Calculated properties

According to PBE0-D3(BJ)//ωB97X-D3(BJ), the Ti(OH)2 + Cl⁻ channel of DEA to gaseous TiCl(OH)2 (remark: not checked against measurements) has a thermodynamic threshold energy at 0 K of 1.30 eV.
According to r2SCAN+rVV10, an isolated slab with 5 metal-atom layers built from bulk ferroelectric Pca21 Hf0.5Zr0.5O2 in the (111) orientation (c-axis polarization, alternating hafnium and zirconium planes, uptake of 1 NH2⁻ per 45 Å² on the positive face and as many H⁺ on the negative face) (remark: not checked against measurements; sensitive to the arrangement of H; the k-mesh can miss a band edge) has an ionisation energy of the positively polarised face of 6.10 eV, an ionisation energy at the polarisation's negative face of 5.89 eV, an electron affinity (positive polarization face) of 2.09 eV, an EA (negative polar face) of 1.88 eV and a calculated energy gap (counting any surface states) of 4.0 eV.
According to a mean-field microkinetic model on rev-vdW-DF2 (worse than guessing on published processes), thermal atomic layer deposition of Mo on the (110) face of molybdenum by alternating exposures to bis(η6-toluene)molybdenum(0) and O3 (doses: 10 Pa for 2 s then 100 Pa for 10 s, with 5 s purges) (remark: this model missed its lab check; depends on steps whose barriers are unknown; the model has no sink for the precursor's carbon, so any that stays limits growth; saturation is unsure, as dense layers rebuild the surface; self-limited growth) has a net Mo GPC at 400 °C of 1.2 atoms/nm².
According to optB88-vdW//rev-vdW-DF2, the reaction CoH(PF3)2* → Co(PF3)2* + H* on Co(0001) (remark: the same calculation in rev-vdW-DF2 missed its lab check) has an ETS − EIS, with the adsorbed reactant as initial state of 0.39 eV.